Simulation summary

Within dielectric-dependent range-separated hybrid r²SCAN, Nb_ad on free-standing ML 2H-WSe₂ (remark: the same atoms are lower as another defect; such values missed their lab check) is found to have a (+/0) level relative to the valence band maximum of 1.15 eV, a (+/0) level's depth below the conduction band minimum of 1.43 eV, a (+1/0) transition level referenced to vacuum of -4.62 eV, a (0/-) level relative to the valence band maximum of 2.30 eV, a (0/-) level's depth below the conduction band minimum of 0.27 eV and a (0/-1) transition level referenced to vacuum of -3.46 eV.
Within HISS, O on C's site next to interstitial H in 4H-SiC (P63mc) (on the quasi-cubic site of C, net spin 0 μB at charge +1 and 1 μB at charge 0, in a metastable form at charge +1) (remark: this method missed its lab check) is found to have a (+/0) level relative to the valence band maximum of 3.23 eV and a (+/0) level's depth below the conduction band minimum of 0.45 eV.
Within DD-r²SCAN, C on O's site next to interstitial Li in α-quartz SiO2 (P3221) (net spin 1 μB at charge +2 and 2 μB at charge +1, in a metastable form at charge +1) (remark: one charge is never the lowest (negative U); the pair isn't bound at some charges) is found to have a (2+/+) level relative to the valence band maximum of 5.32 eV and a (2+/+) level's depth below the conduction band minimum of 5.26 eV.
Within G0W0 from r²SCAN + r²SCAN relaxation energies, Pb on Mg's site in rutile MgF2 (P42/mnm) (remark: spin-orbit coupling matters here, and is left out; the host's gap may be too narrow; not converged with the cell's size; not checked against measurements) is found to have a (+/0) level relative to the valence band maximum of 4.17 eV and a (0/-) level relative to the valence band maximum of 11.37 eV.
Within HSE06, Co substituting for Y (CoY) in YAG (yttrium aluminium garnet) (remark: less sure for a partly filled d or f shell; the carriers may be the host's own; a charge may not be stable; the host's gap may be too narrow; this method missed its lab check) is found to have a (2+/+) level relative to the valence band maximum of 0.41 eV and a (2+/+) level's depth below the conduction band minimum of 5.87 eV.
Within HSE06, a Ta interstitial (Taᵢ) in silicon carbodiimide nitride (Aea2) (remark: a lower state may be missing; spin-orbit coupling matters here, and is left out; less sure for a partly filled d or f shell; the carriers may be the host's own; a charge may not be stable; the host's gap may be too narrow; this method missed its lab check) is found to have a (-/3-) level relative to the valence band maximum of 5.30 eV and a (-/3-) level's depth below the conduction band minimum of 0.49 eV.
Within r²SCAN+rVV10 + spin-orbit coupling, Ta_Hf defect in a free-standing 1T-HfS₂ monolayer (remark: depends on the cell's size; such values missed their lab check) is found to have a (0/-) level relative to the valence band maximum of 1.58 eV, a (0/-) level's depth below the conduction band minimum of -0.01 eV and a (0/-1) transition level referenced to vacuum of -5.06 eV.
A vanadium interstitial in α-germanium (lowest-energy configuration for each charge state) was studied in r²SCAN, where its (2+/+) level relative to the valence band maximum equals 0.19 eV, its pressure coefficient of the (+2/+1) transition level relative to the valence band maximum equals -12 meV/GPa and its d[E_C − ε(+2/+1)]/dP equals 59 meV/GPa.